First-principles data

rev-vdW-DF2 predicts that GaBAsP (R3m) (+1.5% uniaxial strain along [1-100], other dimensions held) has a lowest ω_opt(Γ) (< 0 if imaginary) of 96.85 cm⁻¹.